crystal  space group  system  method  total-energy difference E − E(ordered R3c) [meV per atom]
ScGaO3  R32  R32 order with 12% unlike pairs  DFT (PBEsol)  -2.786